| formula | space group | case | functional | remark | result |
|---|---|---|---|---|---|
| Zn2In2O5 | R3m | (01-18) face | r2SCAN | may be polar | surface energy 0.98 J/m² |
| Ba2CdCl6 | P2_1/c | - | HSE06 | - | calculated E_gap 5.68 eV |